First-principles data

* orthorhombic HfSi in Cmmm: rSCAN density of states within about 0.2 eV of the Fermi energy 0.371 states/eV per atom
* tetragonal MoWS6 in P4/mmm, at 4 GPa: GGA-PBEsol (remark: doubtful) density of states within about 0.2 eV of the Fermi energy 0.601 states/eV per atom
* RuPdNi2Ge4 in Pm, +0.75% biaxial strain in the (100) plane: GGA-PBE density of states within about 0.2 eV of the Fermi energy 0.383 states/eV per atom, strain energy per atom 0.660 meV per atom, avg. in-plane stress (+ = tension) 0.953 GPa
* orthorhombic NiFeB2 in Amm2: r²SCAN density of states within about 0.2 eV of the Fermi energy 0.268 states/eV per atom, mean carrier speed at the Fermi energy 4.643 10⁵ m/s, spin polarization near E_F 21.95 %, largest single-site spin moment (m_max) 1.423 μB
* rhombohedral Fe2BiTiO6 in R3, at 12 GPa: GGA-PBE density of states within about 0.2 eV of the Fermi energy 0.724 states/eV per atom, largest single-site spin moment (m_max) 3.502 μB
* cubic PrBa2SbO6 in Fm-3m: GGA-PBEsol (remark: doubtful: the average over energy may be far from the value at the Fermi level itself, and can even change the other way) density of states within about 0.2 eV of the Fermi energy 0.574 states/eV per atom
* tetragonal Al5RuW2 in P4/mmm, [100], [001] shear strain component = +3.38%: LDA density of states within about 0.2 eV of the Fermi energy 0.569 states/eV per atom, stress in shear 3.489 GPa
* rhombohedral SbFeO3 in R3c, spin polarisation off: r²SCAN density of states within about 0.2 eV of the Fermi energy 0.635 states/eV per atom
* orthorhombic TaBiSe4 in Cmmm: GGA-PBE density of states within about 0.2 eV of the Fermi energy 0.219 states/eV per atom
* monoclinic VTaH in Cm, -3% (001) biaxial strain: optB88-vdW density of states within about 0.2 eV of the Fermi energy 0.611 states/eV per atom, mean carrier speed at the Fermi energy 4.372 10⁵ m/s, strain energy per atom 14.24 meV per atom, avg. in-plane stress (+ = tension) -7.575 GPa
* tetragonal PdTi2 in I4/mmm, same cell size and shape as Hf2Pd: r2SCAN+rVV10 density of states within about 0.2 eV of the Fermi energy 0.804 states/eV per atom, mean carrier speed at the Fermi energy 3.481 10⁵ m/s
* VAl in P-6m2, +3% biaxial strain in the (0001) plane: revPBE density of states within about 0.2 eV of the Fermi energy 0.761 states/eV per atom, mean carrier speed at the Fermi energy 3.416 10⁵ m/s, strain energy per atom 24.48 meV per atom, avg. in-plane stress (+ = tension) 8.040 GPa
* rock-salt ZnTe: GGA-PBEsol density of states within about 0.2 eV of the Fermi energy 0.494 states/eV per atom, mean carrier speed at the Fermi energy 6.614 10⁵ m/s
* orthorhombic WRuO5 in Amm2: vdW-DF density of states within about 0.2 eV of the Fermi energy 0.274 states/eV per atom
* L12-ordered PtFe3: WC density of states within about 0.2 eV of the Fermi energy 1.099 states/eV per atom, mean carrier speed at the Fermi energy 3.151 10⁵ m/s, spin polarization near E_F -63.15 %, largest single-site spin moment (m_max) 2.783 μB [measured: ordered moment = 2.7 μB (Cu3Au type, for Fe, 4.2 K, atomically ordered)]
* tetragonal NbZrO4 in P-4m2, +0.75% (001) biaxial strain: revTPSS (remark: doubtful: the average over energy may be far from the value at the Fermi level itself, and can even change the other way) density of states within about 0.2 eV of the Fermi energy 0.633 states/eV per atom
* orthorhombic NiHfGe2Si2 in F222: LDA density of states within about 0.2 eV of the Fermi energy 0.542 states/eV per atom
* tetragonal InAu in P4/mmm: r²SCAN density of states within about 0.2 eV of the Fermi energy 0.268 states/eV per atom, mean carrier speed at the Fermi energy 12.85 10⁵ m/s
* CsLaIrO4 in I4mm: rSCAN density of states within about 0.2 eV of the Fermi energy 0.680 states/eV per atom
* SnSi7 in P3m1: r2SCAN+rVV10 density of states within about 0.2 eV of the Fermi energy 0.068 states/eV per atom
* hexagonal TaScP2Cl2 in P-6m2: SCAN density of states within about 0.2 eV of the Fermi energy 0.539 states/eV per atom
* trigonal V2SeTe3 in P3m1: PBE+D3(BJ) density of states within about 0.2 eV of the Fermi energy 0.464 states/eV per atom, spin polarization near E_F -29.28 %, largest single-site spin moment (m_max) 0.837 μB
* rhombohedral Mo2Ti3N5 in R-3m: GGA-PBEsol density of states within about 0.2 eV of the Fermi energy 0.495 states/eV per atom
* rhombohedral AlNiIrRu in R3m: optB88-vdW density of states within about 0.2 eV of the Fermi energy 1.195 states/eV per atom